Calculated properties

a single Pd adatom on bare CoSi2(111), ending in a Si-Co-Si trilayer was studied in r²SCAN+rVV10, where its closest Si separation at the diffusion saddle point (lowest-barrier hop) equals 2.38 Å, its height above the topmost atom of the clean surface at the saddle point of the lowest-barrier hop equals 1.54 Å, its Bader partial charge at the lowest-barrier hop's transition state equals -0.33 e and its Hirshfeld spin moment (absolute value) of the diffusing adatom at the top of the lowest hopping barrier equals 0.00 μB.

a single Ge atom adsorbed on clean orthorhombic NiSi(010) (Pnma axes, b shortest) was studied in r²SCAN+rVV10 (remark: probably depends on the cell's size; the thin slab distorts; the surface is metastable, as it has a lower form), where its nearest-neighbour distance to Si at the preferred adsorption site equals 2.40 Å, its adatom z coordinate at its ground-state site, with the clean surface's topmost atom at z = 0 equals 1.04 Å, its Bader charge q in the most favorable site equals 0.07 e and its abs(m_s) of the adatom from Hirshfeld partitioning, lowest-energy adsorption site equals 0.00 μB.